Computed values

r2SCAN ΔSCF predicts that a Zn atom (with a share of the trapped electrons; neighbours O at 1.96, 2.01 and 2.04 Å; nearest metal Ga at 2.54 Å; 2.29 Å from the defect) at interstitial H (charge -1; as a hydroxyl; nearest metals Zn at 2.3 Å, Ga at 2.3 Å, Ga at 2.4 Å, Ga at 2.7 Å and Ga at 3.0 Å) in amorphous Ga-Zn oxide (Ga:Zn = 5:1) (remark: not checked against measurements; a learned potential made the glass; metals trap two of the electrons; includes a lasting rearrangement of the glass; without the cell's charged background, about 0.2 eV higher per unit of positive charge) has a zinc 2p core-level binding energy minus its mean value in the film without defects of -0.33 eV. DD-r2SCAN gives Sb on Si's site next to Te on Si's site in diamond cubic Si [Fd-3m] (net spin 1 μB at charge +2 and 0 μB at charge +1) (remark: it has rearranged away from the named sites; the pair isn't bound at some charges) a (+/2+) defect level above the top of the valence band of 0.28 eV and a (+/2+) defect level below the bottom of the conduction band of 0.87 eV. RPBE predicts that a 4-atom Mg cluster on Ag(111) (lowest form found, unreacted with the surface) (remark: the same calculation in r2SCAN+rVV10 missed its lab check) has an energy gain per atom on clustering of isolated adatoms (positive if clustering is favourable) of 0.18 eV, an energy cost of splitting off one atom as an isolated adatom of 0.21 eV, an energy per atom relative to the bulk metal of 0.26 eV, a binding energy per atom relative to free atoms (positive = bound) of 1.07 eV and a splitting energy into 2-atom + 2-atom adsorbed clusters of 0.44 eV. HSE06 predicts that B on the Mg site in Zn$_3$MgSe$_4$ [P$\bar{4}$3m, cubic] (an ordered alloy) (remark: this method missed its lab check) has a highest stable charge state of 1 e and a lowest stable charge state of 0.00 e. r2SCAN+rVV10 gives Ge on the Al site in Al$_2$SbAs [P$\bar{4}$m2, tetragonal] (an ordered alloy) a no. of unpaired e⁻ (charge +1) of 0.0 and a no. of unpaired e⁻ (charge 0) of 1. r2SCAN+rVV10 gives a neutral B atom on In's site in clean InP(001)-2×4 with mixed dimers (2.77 nm² cell) a top-layer B Bader charge of -0.12 e, a Bader charge of the B atom (in the second atomic layer (a fourfold site next to two cations)) of 0.00 e, a Bader charge of the B atom (in the second atomic layer (a threefold site next to one cation)) of 0.19 e, a Bader atomic charge of B in the fourth atomic layer from the surface of 0.56 e and a sixth-layer B Bader charge of 0.56 e. r2SCAN gives dissolved La in RhAl [Pm-3m] (rich limits set by the pure elements or spontaneous vacancies, ignoring other compounds) (remark: this method missed its lab check; this route is in doubt) a Rh-rich equilibrium activation enthalpy of diffusion via V_Al, with its most stable site as the zero of energy of 1.66 eV and an equilibrium activation energy for diffusion by the Al vacancy mechanism, relative to its most stable site (Al-rich limit) of 3.45 eV. RPBE on r2SCAN geometries gives Mo diffusion by exchange with a vacancy in AlSc [Pm$\bar{3}$m, cubic] (starting from Mo on Sc's site and a vacancy of Sc, whose lowest pair has Mo moved to Al's site) (remark: not checked against measurements; the host rearranges differently round the pair and the lone vacancy) an impurity–vacancy binding energy (positive if attractive) of 0.63 eV. r2SCAN with HSE06 band edges predicts that interstitial Ta in wurtzite BeO [P63mc] (in the growth that favours it most, with chemical potentials relative to the elements of 0 eV for Ta) (remark: a lower state may be missing; not converged with the cell's size; an unsure finite-size correction; not checked against measurements) has a defect formation energy of the -3 charge state for E$_F$ at the valence band edge of 39.47 eV, a defect formation energy of the -4 charge state for E$_F$ at the valence band edge of 48.81 eV and a defect formation energy of the -5 charge state for E$_F$ at the valence band edge of 58.08 eV. r2SCAN ΔSCF predicts that an O atom (neighbours Ga at 1.83 Å (which has 4 O), Ga at 1.99 Å (5 O), Zn at 2.09 Å (4 O); 3.23 Å from the defect) at an O vacancy (charge 0; the missing O was bonded to 2 Ga and 1 Zn; nearest metals Zn at 1.3 Å, Ga at 1.5 Å, Ga at 2.9 Å, Ga at 3.2 Å and Ga at 3.3 Å) in non-crystalline In–Ga–Zn oxide with [In]:[Ga]:[Zn] = 1:4:1 (remark: not checked against measurements; a learned potential made the glass) has an oxygen 1s core-level binding energy minus its mean value in the film without defects of -0.43 eV. TASK on r2SCAN geometries gives InGaZnO$_4$ in the R3m structure with 11.1% Ge occupancy of the Zn positions (dopant density 1.4×10²¹ cm⁻³) (crystal with Ga and Zn in separate layers, periodic array of neutral dopants, at the undoped r2SCAN lattice, site symmetry m, no spin-orbit coupling) (remark: the same calculation in HSE06 missed its lab check) a calculated doping-induced band gap change between the host-like band edges of -0.090 eV. PBE0-D3(BJ)//ωB97X-D3(BJ) predicts that the gas-phase addition OsO4 + HI → OsO3(OH)I (remark: not checked against measurements) has a ΔH$_r$(T = 298 K) of 36.2 kJ/mol.